RPBE//r2SCAN+rVV10 gives the ligand transfer F* + Hhfac → hfac* + HF, which hands hfac to a top Al atom (originally bonded to 3 O and 3 F) on F-terminated α-Al2O3(0001) (15.3 F/nm²) (A = 1.37 nm² per surface cell) (remark: not checked against measurements) an adsorption energy before reaction (negative if bound) of 0.33 eV and a reaction energy (from the separated reactants to the separated products, in the surface's lowest form found) of 2.75 eV.
HSE06-D3(BJ)//r2SCAN+rVV10 predicts that the reaction CBr4(g) → CBr3* + Br* (dissociative adsorption; CBr3 goes to the As atom and Br to the Al atom) at two bonded surface atoms (bare Al and bare As) on clean AlAs (110) (lateral cell area of 1.36 nm²) (remark: not checked against measurements) has an adsorption energy before reaction (negative if bound) of -0.96 eV and a reaction energy (from the separated reactants to the product) of -3.04 eV.